Calculated properties

Compound; Space group; Method; Result; lab value
nickel phosphide Ni₃P; #62; r2SCAN; "shear modulus of elasticity 68.6 GPa; elastic modulus 186 GPa; Poisson ratio (ν) 0.36; mass per unit volume 7.93 g/cm^3; K 215 GPa; universal anisotropy factor AU 0.44"; "Ni3P (I-4): density = 7.66 g/cm³ (X-ray); Ni3P (schreibersite, I-4): bulk modulus = 195 GPa (298 K, isothermal, third-order Birch-Murnaghan fit, powder and single-crystal data, synchrotron XRD compression)"
Ru2Sn3; Pcca; r2SCAN; DOS(EF) 0.036 per eV per atom; -
barium plutonium fluoride BaPu₂F₈; #2; HSE06; theoretical energy gap 3.56 eV; -
AsI₃F₆; #2; r2SCAN+rVV10; "density-of-states mass of conduction electrons 6.5 m0; conduction-band effective DOS at 300 K 4.1e+20 cm⁻³; ΔE to next CB 0.02 eV; hole effective mass mp* 2.6 m0; mdh* 4.1 m0; NV (300 K) 2.1e+20 cm⁻³"; -
NbRh₂Zn intermetallic; #59; r2SCAN; volume per atom 14.6 Å³ per atom; -
ScIn4; I4/m; r2SCAN; theoretical energy gap 0.00 eV; -
K6CdBr8; Fm-3m; r2SCAN+rVV10; volume per atom 36.2 Å³ per atom; -
lanthanum bismuth manganese oxide LaBi₃Mn₈O₂₀; #6; r2SCAN+U; energy separation to the next valence band of the same spin 0.10 eV; -
strontium cobalt niobium oxide Sr₃CoNb₂O₉; #12; r2SCAN+U; "distance to the convex hull 0.0 meV per atom; mass per unit volume 5.58 g/cm^3"; -
barium palladium germanide BaPd₂Ge; #63; r2SCAN; "electric field gradient (EFG) Vzz at barium nuclei -12.6 ×10²¹ V/m²; asymmetry parameter of the electric field gradient at Ba 0.71; magnitude of CQ(Ba) 71.6 MHz; frequency of the uppermost Ba NQR line 38.7 MHz; electric field gradient (EFG) Vzz at palladium nuclei 10.8 ×10²¹ V/m²; asymmetry parameter of the electric field gradient at Pd 0.26"; -
LaNb₂Ga₄ intermetallic; #139; r2SCAN; maximum ρλ over the transport axes 24.2 ×10⁻¹⁶ Ω m²; -
palladium zinc antimonide Pd₁₂ZnSb₃; #123; r2SCAN; "shortest Pd–Sb bond length 2.73 angstrom; first-neighbor distance r(Pd–Pd) 2.75 angstrom; shortest Pd–Zn bond length 2.75 angstrom"; -
Hf4AuSnN2; P-6m2; r2SCAN; "C11 279 GPa; C12 106 GPa; C13 130 GPa; C33 298 GPa; C44 99.7 GPa"; -
Y₃P₂Se; #139; r2SCAN; DOS(EF) 0.25 per eV per atom; -
MgRuZn3; P2/m; r2SCAN; "Ru 4d electron count per atom (filled states) 8.1; occupied Ru 4d band centre relative to EF -2.07 eV; Zn 3d electron count per atom (filled states) 10; occupied Zn 3d band centre relative to EF -7.62 eV"; -
Co₂O(PO₄); #15; r2SCAN+U; "mean Bader charge on cobalt atoms 1.63 e; mean Bader charge on phosphorus atoms 3.90 e; mean Bader charge on oxygen atoms -1.43 e"; -
Mn3Co2RhAs3; Amm2; r2SCAN; "Mn 3d electron count per atom (filled states) 5.6; occupied Mn 3d band centre relative to EF -3.26 eV; Co 3d electron count per atom (filled states) 8.0; occupied Co 3d band centre relative to EF -1.88 eV; Rh 4d electron count per atom (filled states) 8.4; occupied Rh 4d band centre relative to EF -3.04 eV"; -
nickel rhodium sulfide NiRh₂S₄; #74; r2SCAN; DOS(EF) 0.47 per eV per atom; -
Sc₅PtCu₂ intermetallic; #140; r2SCAN; "first-neighbor distance r(Cu–Cu) 2.34 angstrom; shortest Sc–Cu bond length 2.62 angstrom; shortest Sc–Pt bond length 2.82 angstrom"; -
Sn₆As₂Se₃S; #12; r2SCAN+rVV10; "mean Bader atomic volume of tin 22.5 Å^3; mean Bader atomic volume of arsenic 26.7 Å^3; mean Bader atomic volume of selenium 28.8 Å^3; mean Bader atomic volume of sulfur 26.1 Å^3"; -
Rb₃I₂Br; #164; r2SCAN+rVV10; volume per atom 45.6 Å³ per atom; -
KTiPSe₅; #12; r2SCAN+rVV10; "distance to the convex hull 0.0 meV per atom; cohesive energy 3.75 eV per atom; mass per unit volume 3.87 g/cm^3"; -
Cs₂Al₂Sb₂O₇; #164; r2SCAN; "mean Bader charge on cesium atoms 0.87 e; mean Bader charge on aluminum atoms 2.57 e; mean Bader charge on antimony atoms 1.85 e; mean Bader charge on oxygen atoms -1.51 e"; -
CaYNi₄In₂ intermetallic; #25; r2SCAN; "In 5p electron count per atom (filled states) 2.5; occupied In 5p band centre relative to EF -2.61 eV"; -